YNb3S6 (P63/mcm), (10-10) surface, ending in NbS2 over YNbS2
functional: r²SCAN
Δz of surface Nb (positive away from the slab center): -0.28 Å
Δz of surface S (positive away from the slab center): 0.09 Å

Zn<sub>2</sub>MnPd<sub>2</sub>O<sub>8</sub> (C2/m), (31-1) surface, O termination above O and PdO
functional: r²SCAN
E<sub>surf</sub>: 1.17 J m⁻²

CuInGeSe4 (I-4), N on Se's site
functional: r2SCAN+rVV10 with HSE06 band edges
E<sub>ZPL</sub> (electron capture, initial charge 0): 1.05 eV
lattice relaxation energy for electron capture by the 0 charge state: 0.17 eV
⟨ħω⟩ (e⁻ capture, initial q = 0): 39 meV
lower bound to the Huang-Rhys S factor for electron capture at a centre in charge state 0: 4.5
classical electron capture barrier ΔE<sub>b</sub> (initial charge 0): 1.10 eV
peak emission energy E<sub>em</sub> for electron capture at charge 0 (if radiative): 0.87 eV

GeS<sub>2</sub> (P4<sub>2</sub>/nmc), N substitutional on S, at the chemical potential limit most favorable to the defect
functional: r2SCAN+rVV10 with HSE06 band edges
E<sub>form</sub> at the VBM (q = +1): 2.08 eV
E<sub>form</sub> at the VBM (q = 0): 2.79 eV
E<sub>form</sub> at the VBM (q = -1): 3.76 eV

Na4Ge2Se5 (P-1), (123) surface, ending in 0.5 Se (out of Na4Se5) over Ge, Na4Se4.5 (out of Na4Se5) and Ge, from the bulk band edges
functional: r2SCAN+rVV10
ionization potential: 5.87 eV

Ni<sub>2</sub>Ga<sub>3</sub> (P-3m1), (01-11) surface, Ga termination above Ni
functional: r²SCAN
half the trace of the surface stress tensor (tensile positive): 1.2 N/m

ordered NiPSe<sub>1.5</sub>S<sub>1.5</sub> (P1), (112) surface, S (out of PS) termination above Se, Ni, P (out of PS) and Se and, on the other side, S (out of PS) termination above Se, Ni, P (out of PS) and S
functional: r2SCAN+rVV10
surface energy averaged over both terminations: 0.43 J m⁻²
offset of occupied surface levels above the VB edge: 0.16 eV
lowest empty surface level below the bottom of the conduction band: 0.40 eV
mean surface stress (f<sub>xx</sub> + f<sub>yy</sub>)/2 (tension positive): -0.1 N/m

KAgHfTe2Se (P21/m), Hf vacancy
functional: r2SCAN+rVV10 with HSE06 band edges
remark: further charges may be stable
number of unpaired spins in charge state 0: 0.00
number of unpaired spins in charge state -3: 1